Al2PSb (space group R3m, #160), +0.75% uniaxial strain along [0001] by HSE06 => average Poisson strain -0.159 %
IrSb (space group P63/mmc), +1.2% uniaxial strain along [1-100] by PBEsol => average Poisson strain -0.448 %
Ta2MoSe4Te2 (space group P3m1), -1.2% uniaxial strain along [11-20] by rVV10 => average Poisson strain 0.236 %
Mg2Zn2SSe3 (space group P3m1), +2% uniaxial strain along [11-20] by r2SCAN => average Poisson strain -0.637 %
tetragonal NbYO4 (space group I41/a, #88), +1.5% uniaxial strain along [001] by r2SCAN => average Poisson strain -0.267 %
rutile GeO2, +0.8% uniaxial strain along [001] by r2SCAN => average Poisson strain -0.268 %
InGeTe2 (space group R-3m), +1% uniaxial strain along [1-100] by r2SCAN => average Poisson strain -0.326 %
Nb2C (space group P-3m1), -2.4% uniaxial strain along [0001] by r2SCAN => average Poisson strain 0.534 %
In7PAs6 (space group R3m, #160), +1% uniaxial strain along [11-20] by r2SCAN => average Poisson strain -0.275 %
Au2BrI (space group P-421m, #113), +0.5% uniaxial strain along [110] by r2SCAN+D3(BJ) => average Poisson strain -0.173 %
SrCO3 (space group R3m), -0.75% uniaxial strain along [0001] by HSE06 => average Poisson strain 0.122 %
WVCN (space group P3m1, #156), +0.8% uniaxial strain along [11-20] by r2SCAN => average Poisson strain -0.164 %
CdRh5 (space group P4/mmm, #123), +2.4% uniaxial strain along [110] by r2SCAN => average Poisson strain -0.733 %
Ti3ZrTe8 (space group R-3m, #166), -0.5% uniaxial strain along [1-100] by r2SCAN+D3(BJ) => average Poisson strain 0.114 %
RuSrTeO6 (space group P312, #149), -2.4% uniaxial strain along [0001] by HSE06 => average Poisson strain 0.373 %
B4PAsSb2 (space group R3m, #160), -0.5% uniaxial strain along [11-20] by HSE06 => average Poisson strain 0.069 %
1T-ZrTe2 (space group P-3m1, #164), +3% uniaxial strain along [1-100] by r2SCAN+D3(BJ) => average Poisson strain -0.623 %
Zn2SeTe (space group P-4m2), +1% uniaxial strain along [001] by r2SCAN => average Poisson strain -0.378 %
Ni2B (space group I4/mcm, #140), +1.2% uniaxial strain along [001] by r2SCAN => average Poisson strain -0.322 %
Hf2V3Co (space group R-3m), -2% uniaxial strain along [11-20] by r2SCAN => average Poisson strain 0.695 %
Hf2ZrSSe5 (space group P3m1, #156), -1.5% uniaxial strain along [11-20] by r2SCAN+rVV10 => average Poisson strain 0.281 %
Fe2Co3Ge (space group P-3m1), -1% uniaxial strain along [0001] by r2SCAN => average Poisson strain 0.194 %
BeCN2 (space group I-4m2, #119), -1% uniaxial strain along [001] by r2SCAN => average Poisson strain 0.381 %
chalcopyrite CuBSe2 (space group I-42d), +3% uniaxial strain along [110] by r2SCAN => average Poisson strain -0.795 %